Compound & Space group & Method & Calculated direct gap Eg,dir with spin-orbit coupling included [eV] \\
\hline
K2PtSeS & No. 44 & r2SCAN+rVV10 & 1.81 \\
NaTlCa2O4 & No. 74 & DFT (r2SCAN) & 2.01 \\
Tl2PbIn2Cl6 & No. 12 & r2SCAN+rVV10 & 2.02 \\
Pb5(PO4)3Br & No. 176 & DFT (r2SCAN) & 3.53 \\
RbBa3BiO6 & No. 167 & DFT (r2SCAN) & 2.23 \\
Tl3Sc(AsO4)2 & P-3m1 & DFT (r2SCAN) & 3.53 \\
RbLi2IBr2 & No. 11 & r2SCAN+rVV10 & 4.67 \\
Tl5BiS4 & No. 12 & r2SCAN+rVV10 & 0.55 \\
Rb6OTe2 & No. 164 & r2SCAN+rVV10 & 1.77 \\
ordered InI0.8Cl0.2 & No. 79 & r2SCAN+rVV10 & 1.73 \\
Ag3BiO3 & No. 80 & DFT (r2SCAN) & 1.83 \\
NaSrI3 & No. 174 & r2SCAN+rVV10 & 3.95 \\